[transition-state theory on r2SCAN+rVV10] NH2/NH-terminated amorphous Si3N4 (4.3 NH2/nm², 4.3 NH/nm²), MoO2Br2 adsorbed on a full inhibitor layer of acetic acid (bound by AcOH + NH2* → C2H3O2* + NH3; 4.3 per nm²), surface cell area 1.16 nm², p = 10 Pa (remark: not checked against measurements; one patch of a glass that a learned potential made; the slab has a lower form; with estimated vibrations): log10 of the equilibrium fractional coverage by the intact molecule, ignoring reactions (400 °C) = -6.2
[HSE06 at r2SCAN's lattice] baddeleyite-type hafnium oxide, Sn–N defect pair (Sn(Hf)–N(i)), charge 0, at a 3-fold site of O, C1 symmetry, local vibrational mode: the only one, mainly a stretch of O-N (remark: its lab check passed, but had no case like this): harmonic wavenumber = 1273 cm-1
[PBEsol] anatase TiO2 with 1 Al for Ti and 1 Sb for Ti in 16 formula units, lowest arrangement found, stress-free, space group Pmm2, the ideal anatase cell's axes a ≤ b (remark: the same calculation in PBEsol on the r2SCAN+rVV10 structure missed its lab check): optical permittivity along a = 6.36, optical permittivity along b = 6.33, optical permittivity along c = 5.89
[r2SCAN] amorphous In-Ga-Zn-O (In:Ga:Zn = 1:1:4), O atom (bonded to 1 Ga and 3 Zn; 3.18 Å from the defect) at an O vacancy holding one H (charge +1; as H on metal; the missing O was bonded to 1 In, 1 Ga and 2 Zn; nearest metals Ga at 1.9 Å, Zn at 2.0 Å, In at 2.5 Å, Zn at 2.6 Å and Zn at 3.3 Å) (remark: such values missed their lab check; a learned potential made the glass): quadrupole coupling C_Q of ¹⁷O = -2.54 MHz, field-gradient asymmetry η = 0.62